Simulation summary

crystal  symmetry  theory  result
Na3Ti2O2(PO4)2F  Fmm2  r2SCAN + SOC  spin splitting ΔE_VB 0.00 meV; energy separation of the spin-split conduction bands 0.00 meV
Sr2Mg4SnGe3  P-4m2  DFT-r2SCAN  CIE L* 72; color coordinate a* -1; CIELAB b* -10; CIELAB chroma 10
TmNi2Al3  P6/mmm  DFT-r2SCAN  hyperbolic bandwidth 0.00 eV; mean ε2 over 800–2500 nm (interband only, no Drude term) 40
La2Pd6B  R-3m  DFT-r2SCAN  interband contribution to ε_2 at 0.5 eV 28; interband contribution to ε_2 at 0.75 eV 42; interband contribution to ε_2 at 1 eV 32; interband contribution to ε_2 at 1.25 eV 22; interband contribution to ε_2 at 1.5 eV 21; interband contribution to ε_2 at 2 eV 19
Ba3Ir4Si16  I4/mmm  DFT-r2SCAN  N(E_F) with SOC 0.54 per eV per atom
ScHf2Rh5  Pbam  DFT-r2SCAN  plasma frequency ω_p 3.19 eV; rms electron group velocity at E_F 3.14 ×10⁵ m/s; ρλ 16.7 ×10⁻¹⁶ Ω m²; lowest Drude plasma frequency 2.20 eV; Drude plasma energy (maximum over directions) 3.59 eV; product of resistivity and electron mean free path along the most favourable axis 13.2 ×10⁻¹⁶ Ω m²
MnRuAs  Pnma  DFT-r2SCAN  3d orbital population per Mn atom (occupied states) 5.5; normalized first moment of the occupied Mn 3d projected density of states about E_F -3.28 eV; 4d orbital population per Ru atom (occupied states) 7.4; normalized first moment of the occupied Ru 4d projected density of states about E_F -2.80 eV; 4s orbital population per As atom (occupied states) 1.6; normalized first moment of the occupied As 4s projected density of states about E_F -12.70 eV
Ca2PdZn3Ge4  P-4m2  DFT-r2SCAN  4d orbital population per Pd atom (occupied states) 9.4; normalized first moment of the occupied Pd 4d projected density of states about E_F -3.28 eV; 3d orbital population per Zn atom (occupied states) 9.9; normalized first moment of the occupied Zn 3d projected density of states about E_F -7.77 eV; 4s orbital population per Ge atom (occupied states) 1.7; normalized first moment of the occupied Ge 4s projected density of states about E_F -8.63 eV
NaCd4SbP2  R-3m  r2SCAN+rVV10  E_f -0.23 eV atom⁻¹
CuAu2  C2/m  DFT-r2SCAN  real part of the dielectric constant at a wavelength of 633 nm -9.4; imaginary part of the dielectric function at 633 nm 7.0
La2Pt4Ga3Sb  P-4m2  DFT-r2SCAN  Sb 5p projected DOS at the Fermi level (states/eV per Sb atom) 0.18
FrCs8  I4/mmm  DFT-r2SCAN  E_f 0.00 eV atom⁻¹